NiAuSn2 (P2_1/m) / GGA-PBEsol / atomic volume 18.7 Å^3/atom
CoGaGe (P4/nmm) / GGA-PBEsol (remark: without LO-TO splitting) / highest phonon wavenumber at q = 0 (without LO–TO splitting) 278 cm^-1
Ba3Mg2Cu2As4 (P-3m1) / HSE03 / calculated minimum direct band gap 1.041 eV / median optical excitation energy 3.770 eV
LaCo3CuC (P6/mmm) / GGA-PBEsol / formation energy from the elements -0.21 eV per atom
RbHg2AlTe4 (I222) / PET-OMAD-S+D3(BJ) (machine-learned potential) (remark: doubtful: it relaxed to a cell whose proportions differ from the given one's by over 8%) / atomic volume 32.4 Å^3/atom
Hf6ZnBi2 (P-62m) / r2SCAN+rVV10 / density of states within about 0.2 eV of the Fermi energy 0.402 states/eV per atom
CaCe3Se4 (Cmmm) / GGA-PBEsol / density ρ 6.413 g/cm^3 / mean nearest-neighbour (NN) spacing 2.913 Å / unit-cell edge length a 8.311 Å / b-axis length 11.72 Å / length of lattice vector c 4.126 Å / ⟨dNN⟩ (Ce site, 6-fold coordination) 2.939 Å
Ca6CrSO7 (F-43m) / GGA-PBEsol / lowest optical-branch frequency at the BZ center (negative for an imaginary mode) 33.78 cm^-1
MnPtZn2 (I4/mmm), at 3 GPa / HISS / density of states within about 0.2 eV of the Fermi energy 0.240 states/eV per atom / spin polarization near EF 10.47 % / largest local spin magnetic moment μ_spin 4.462 μ_B
ordered MgZr0.5Ti0.5O3 (R3), +2.4% isotropic strain within the (11-20) plane / GGA-PBEsol (remark: doubtful) / electron effective mass m* 3.48 m₀
NbW2Co4 (I4mm) / MS-PBEl / density of states within about 0.2 eV of the Fermi energy 0.709 states/eV per atom / spin polarization near EF -2.94 % / largest local spin magnetic moment μ_spin 1.760 μ_B
Ba2Pt4CuGe3 (P-4m2), keeping the Ba2Au4CuGe3 lattice / v2-sregTM / density of states within about 0.2 eV of the Fermi energy 0.567 states/eV per atom
MgHg3Se3Te (Pmm2) / GGA-PBEsol / density of states within about 0.2 eV of the Fermi energy 0.412 states/eV per atom
NbCo3Si2 (P4/mmm), on the lattice of NbCo3Ge2 / GAM / density of states within about 0.2 eV of the Fermi energy 0.575 states/eV per atom / spin polarization near EF 27.10 % / largest local spin magnetic moment μ_spin 0.594 μ_B
WMo2Ni2 (I4mm) / GGA-PBEsol / density of states within about 0.2 eV of the Fermi energy 0.361 states/eV per atom
ordered Hf0.8Zr0.2S2 (C2/m), sheared by +4.5% between the [010] and [001] axes / LDA (remark: doubtful) / electron effective mass m* 0.51 m₀
NaLaNb2O6 (P4/mmm) / r²SCAN / density ρ 5.703 g/cm^3 / mean nearest-neighbour (NN) spacing 2.159 Å / unit-cell edge length a 4.024 Å / length of lattice vector c 7.979 Å / ⟨dNN⟩ (Nb site, 6-fold coordination) 2.010 Å
AsSe2 (C2/m) / ωB97X / calculated band gap 5.18 eV
MgSnF6 (P312) / HSE / formation energy from the elements -3.01 eV per atom
rhombohedral LaAlO3 (R-3c), +1.2% shear strain between [1-100] and [11-20] / CHGNet 0.3.0 (machine-learned potential) / total energy per atom referenced to zero strain 0.412 meV per atom / shear component of the stress tensor 0.828 GPa
2H-CuAlO2 (P6_3/mmc), ε_biax = +1.5% in the (10-10) plane, all other strains zero / AM05 / total energy per atom referenced to zero strain 6.791 meV per atom / mean biaxial stress (tension positive) 6.987 GPa
Mn5B2 (C2/c) / HSE (remark: doubtful: the result may owe much to the strain of another method's geometry) / density of states within about 0.4 eV of the Fermi energy 0.312 states/eV per atom / spin polarization near EF -17.14 % / largest local spin magnetic moment μ_spin 3.156 μ_B
Pd6CoAl2 (Fmmm), -2% isotropic strain within the (001) plane / GGA-PBEsol / density of states within about 0.2 eV of the Fermi energy 0.840 states/eV per atom / spin polarization near EF -57.56 % / largest local spin magnetic moment μ_spin 1.708 μ_B / total energy per atom referenced to zero strain 7.953 meV per atom / mean biaxial stress (tension positive) -4.896 GPa
CsTlLi2Br4 (I-42m) / LDA / hole effective mass mh* harmonically averaged over directions 1.497 m₀